{"formula": "MgCu2SiSe4", "sg": "Pmn21", "case": "[010], [100] shear strain component = +2.25%", "xc": "r²SCAN", "calculated E_g [eV]": 1.3}
{"formula": "MgZrIrNi", "sg": "F-43m", "xc": "HISS", "calculated E_g [eV]": 0.0}
{"formula": "Li2O", "sg": "Pnma", "case": "+2.4% biaxial strain in the (001) plane, other dimensions held", "observed": "unstrained Li2O (Fm-3m): band gap 8.0 eV (single crystal)", "xc": "HSE06", "calculated E_g [eV]": 7.1}
{"formula": "6H-SiC", "sg": "P63mc", "observed": "band gap 3.05 eV (6H, 298 K)", "xc": "HSE06", "calculated E_g [eV]": 2.9}
{"formula": "Ca2AuBi", "sg": "Fm-3m", "case": "-2.25% isotropic strain within the (001) plane", "xc": "HSE06", "remark": "doubtful: the gap is so narrow that the bands may be crossed or inverted", "calculated E_g [eV]": 0.0}
{"formula": "MgScTiCSn", "sg": "Pmmm", "case": "+2.25% uniaxial strain parallel to [010]", "xc": "HSE06", "calculated E_g [eV]": 0.0}
{"formula": "MgBi4O8", "sg": "P-1", "case": "-1% isotropic strain within the (001) plane", "xc": "r2SCAN+D3(BJ)-ATM", "calculated E_g [eV]": 1.1}
{"formula": "Li2Al2Se3Te", "sg": "C2", "xc": "HSE06", "calculated E_g [eV]": 3.5}
{"formula": "Cs4Br2IClF4", "sg": "Amm2", "xc": "DD-PBE0", "calculated E_g [eV]": 5.5}
{"formula": "RbNa2TaSe4", "sg": "I-42m", "case": "at 4 gigapascals", "xc": "LC-ωPBE+SOC", "calculated E_g [eV]": 7.4}
{"formula": "MgZn2CdS2Se2", "sg": "Pm", "xc": "evGW0@r2SCAN", "calculated E_g [eV]": 2.9}
{"formula": "Mg2CuI6", "sg": "C2/m", "xc": "rVV10", "calculated E_g [eV]": 0.0}
{"formula": "β-Al2TiO5", "sg": "Cmcm", "case": "-0.75% biaxial strain in the (100) plane", "xc": "vdW-DF-cx", "calculated E_g [eV]": 3.0}
{"formula": "K2PdO2", "sg": "Immm", "xc": "HSE06", "calculated E_g [eV]": 3.3}
{"formula": "CsLiTeBr4Cl2", "sg": "C2", "xc": "HSE12", "calculated E_g [eV]": 3.6}
{"formula": "MgCo2P2", "sg": "I4/mmm", "xc": "r²SCAN", "calculated E_g [eV]": 0.0}
{"formula": "Cd8SeTe7", "sg": "P-42m", "case": "same cell size and shape as Hg8SeTe7", "xc": "HISS", "calculated E_g [eV]": 1.9}
{"formula": "CsRbTeF4Br2", "sg": "I-4m2", "xc": "HSE12", "calculated E_g [eV]": 3.6}
{"formula": "LaHgSbO", "sg": "P4/nmm", "case": "same cell size and shape as LaHgAsO", "xc": "LDA", "calculated E_g [eV]": 0.0}
{"formula": "CoPdP", "sg": "P4/nmm", "xc": "WC", "calculated E_g [eV]": 0.0}
{"formula": "Ti2TaAu", "sg": "Ama2", "case": "same cell size and shape as Ti2VAu", "xc": "HSE06", "calculated E_g [eV]": 0.0}
{"formula": "CaGaN", "sg": "P4/nmm", "xc": "HSE12s", "calculated E_g [eV]": 0.0}
{"formula": "Nb3CuN", "sg": "Pm-3m", "xc": "HSE06", "calculated E_g [eV]": 0.0}
{"formula": "Cs2K2ZnP2", "sg": "R-3m", "xc": "LDA", "calculated E_g [eV]": 1.0}